{"formula": "Ge4SSeTe2", "sg": "R3m", "case": "at 6 GPa", "xc": "DFT (r2SCAN)", "lattice constant a [Å]": 3.942, "lattice constant c [Å]": 39.26, "density [g/cm³]": 6.191, "mean distance to the nearest neighbour [Å]": 2.680, "shortest distance from Ge to its first shell of neighbours [Å]": 2.562, "longest distance from Ge to its first shell of neighbours [Å]": 3.024}